DFT results

r2SCAN with HSE06 band edges gives a Pb$_\text{Ge}$ center in Ge (with the pure elements as reservoirs) (remark: an unsure finite-size correction; not checked against measurements) a ΔH$_f$ (E$_F$ = E$_{VBM}$ + E$_g$/2) of 0.93 eV and a favored charge state for the Fermi level at the gap center of 0.00 e. r2SCAN + Landauer transport predicts that the hcp Ru(0001) / about 10 Å of melt-quenched W2B / hcp Ru(0001) junction (mean of 3 small samples, listed from the bottom up, close-packed rows parallel) (remark: this method missed its lab check on sharp joins of pure metals; a learned potential made the glass; the film has reacted with the leads) has an area-normalized resistance of 2.30 fΩ m². rev-vdW-DF2 gives adsorbed SiCl$_2$F on the Si-terminated (011) surface of MnP-type RhSi (axis convention b < a < c) (remark: this method missed its lab check; some starts fell apart, so it may be short-lived) an E$_{form}$ using HF, SiH$_4$, HCl and H$_2$ gases as references of -4.01 eV. RPBE//r2SCAN+rVV10 predicts that the etch reaction ZnO(s) + 2 HCl(g) + 2 PMe3(g) → ZnCl2(PMe3)2(g) + H2O(g) of ZnO(s) in P63mc (remark: only r2SCAN+rVV10 has a lab check's verdict) has an overall reaction energy, normalized per atom removed of -2.09 eV. HSE06-D3(BJ)//r2SCAN+rVV10 with a ωB97M-V cluster correction predicts that the reaction O-SiH(NMe2)2* + H → O-SiH(NMe2)* + HNMe2 (ligand's removal by a hydrogen atom; following O-H* + SiH(NMe2)3 → O-SiH(NMe2)2* + HNMe2; the grafted Si is bonded to one O of the surface) on hydroxylated (101) surface of α-cristobalite SiO$_2$, 4.9 OH nm⁻², all single silanols (1.63 nm² cell) (remark: not checked against measurements) has an adsorption energy before reaction (negative if bound) of 0.05 eV and a net reaction energy including product desorption, from separated reactants to separated products of 0.41 eV. LDA predicts that O-deficient Ge-doped monoclinic ZrO$_2$ (P21/c), 6.25% of cations replaced by Ge and 1.56% of O sites vacant without charge compensation (stress-free, one quasi-random Zr30Ge2O63 cell) (remark: not checked against measurements) has a minimum pseudocubic lattice parameter of 5.076 angstrom, an intermediate-length cell edge in the pseudocubic setting of 5.163 angstrom and a longest pseudocubic lattice constant of 5.254 angstrom. LDA predicts that HfO$_2$ with the monoclinic P21/c structure and dual cation substitution by Sc (6.25%) and Ta (6.25%) (stress-free, one quasi-random Hf28Sc2Ta2O64 cell) has an average clamped static dielectric constant of 17.9, a minimum principal value of the static relative permittivity tensor at fixed strain of 14.5, a median principal value of the static relative permittivity tensor, constant strain of 18.7 and a highest principal static relative permittivity at constant strain of 20.6. r2SCAN+rVV10 gives PhSH adsorbed on Mo(110), with half a layer of O in threefold hollows (2×1) (coverage 0.89 per nm², intact) a minimum S-Mo distance between adsorbate S and surface Mo of 2.63 angstrom, a largest Δd(S-C) on adsorption of 0.020 angstrom and a largest Δd(S-H) on adsorption of 0.010 angstrom. RPBE gives a single Cu adatom at a B step (with a triangular microfacet) of fcc Co(111) (remark: the same calculation in r2SCAN+rVV10 missed its lab check on barriers) an E$_d$ on the upper terrace (hop mechanism) of 0.054 eV, an energy barrier for hops parallel to the step, at its lower edge of 0.269 eV, an E$_{hop}$ for descent over the step (from the upper edge) of 0.492 eV, an ES barrier for descent by hopping, E$_{saddle}$(step) − E$_{saddle}$(terrace) of 0.415 eV, a push-out barrier for step descent, from the upper edge of 0.381 eV and a Schwoebel barrier for exchange at the step edge (descent saddle less terrace saddle) of 0.304 eV. PBEsol gives Si substituting for W at the coincidence interface of tetragonal WSi2(110) with Ti-terminated TiN(111) (one antisite atom per 0.71 nm², matched at 4:9 surface cells, rotated by 0.2°, TiN strained by 1.2% and 0.4%) (remark: the same calculation in r2SCAN missed its lab check; an idealized interface, with no sites tried inside the TiN; the conductor would break within itself first) a Rice–Wang change in the work of separation per antisite atom on the TiN fracture surface (negative if embrittling) of -0.52 eV. r2SCAN-D4//ωB97X-D3(BJ) predicts that the gas-phase ion-pair formation e⁻ + Ru(CO)4(N2) → Ru(CO)3(N2)⁻ + CO⁺ + e⁻ (remark: not checked against measurements) has a 0 K thermochemical threshold energy of 13.29 eV. binary-encounter-Bethe (BEB) theory on Hartree-Fock orbitals with an ωB97M-V threshold predicts that gaseous SiCl3(NHMe) (name: trichloro(methylamino)silane) (remark: not checked against measurements) has a σ$_{ion}$ (total, electron impact, 10 eV) of 0.0214 Å², a σ$_{ion}$ (total, electron impact, 12 eV) of 0.268 Å², a σ$_{ion}$ (total, electron impact, 15 eV) of 1.56 Å², a σ$_{ion}$ (total, electron impact, 20 eV) of 5.26 Å², a σ$_{ion}$ (total, electron impact, 30 eV) of 10.7 Å² and a σ$_{ion}$ (total, electron impact, 50 eV) of 15.3 Å².